formula, symmetry, method, magnetic moment [μB per atom]
LaPtAs2, No. 62, r²SCAN, 0.0